First-principles data

orthorhombic perovskite dysprosium cobaltate; r²SCAN+U; κph,a (300 K, r2SCAN+U BTE): 10.40 W m-1 K-1; lattice contribution to the thermal conductivity along b at 300 K (Peierls–Boltzmann equation, r2SCAN with a Hubbard U correction): 10.39 W m-1 K-1; phonon thermal conductivity in the c direction at 300 K from the BTE with r2SCAN+U force constants: 10.25 W m-1 K-1; largest principal value of the r2SCAN+U BTE lattice thermal conductivity tensor at 300 K: 10.40 W m-1 K-1; r2SCAN+U BTE phonon MFP at 50% thermal conductivity accumulation at 300 K: 78.7 nm; average lattice thermal conductivity of the isotopically pure crystal at 300 K (BTE, r2SCAN+U): 10.41 W m-1 K-1
orthorhombic B6Ba2Ir3Os3Sr [F222, no. 22], (103) surface; r2SCAN; vacuum work function: 3.5 eV